At the DFT (PBE) level, CoSb6Te2 (P-62m) (at 3 GPa) shows a density of states at the Fermi level of 0.634 states/eV per atom.